{"compound": "α-quartz silica", "space_group": "P3₂21", "system": "N_O-As_Si pair, charge -1, spin 1/2, about C1 symmetry, nucleus: O with 1 Si at 1.60 Å and 1 As at 1.86 Å, 1.86 Å from the atom with the most spin", "method": "r²SCAN on HSE06 geometries", "remark": "this charge is never the stable one; in a test radical the isotropic part was over 25% off the all-electron value", "¹⁷O isotropic hyperfine coupling constant [MHz]": -120, "electron–nuclear dipolar coupling constant T for ¹⁷O (A∥ = A_iso + 2T) [MHz]": -34.5}
{"compound": "theta-alumina", "system": "Hᵢ, charge 0, spin 1/2, about Cs symmetry, nucleus: O with 1 H at 1.52 Å and 3 Al at 1.78 to 1.92 Å, 1.52 Å from the atom with the most spin", "method": "PBEsol on HSE06 geometries", "remark": "this charge is never the stable one", "¹⁷O isotropic hyperfine coupling constant [MHz]": -120, "electron–nuclear dipolar coupling constant T for ¹⁷O (A∥ = A_iso + 2T) [MHz]": -29.8, "oxygen-17 quadrupole coupling constant (QCC) [MHz]": -0.43, "integrated spin magnetization in the atom's Voronoi volume [electrons]": 0.186}
{"compound": "monoclinic hafnium oxide", "system": "S_O, charge +1, spin 1/2, on the O site with 3 Hf at a mean 2.08 Å, about C1 symmetry, nucleus: O with 3 Hf at 2.07 to 2.14 Å, 2.58 Å from the atom with the most spin", "method": "DD-PBE0 on HSE06 geometries", "remark": "this charge is never the stable one", "¹⁷O isotropic hyperfine coupling constant [MHz]": -5.54, "electron–nuclear dipolar coupling constant T for ¹⁷O (A∥ = A_iso + 2T) [MHz]": -4.47, "oxygen-17 quadrupole coupling constant (QCC) [MHz]": -1.33, "integrated spin magnetization in the atom's Voronoi volume [electrons]": 0.026}
{"compound": "IGZO", "space_group": "P2/m", "system": "Ag_Ga, Ga and Zn ordered in rows, charge +1, spin 1/2, about Cs symmetry, nucleus: O with 1 Ag at 1.97 Å and 3 In at 2.23 to 2.37 Å, 3.09 Å from the atom with the most spin", "method": "r²SCAN on HSE06 geometries", "remark": "in a test radical the isotropic part was over 25% off the all-electron value", "¹⁷O isotropic hyperfine coupling constant [MHz]": -3.90, "electron–nuclear dipolar coupling constant T for ¹⁷O (A∥ = A_iso + 2T) [MHz]": -4.98}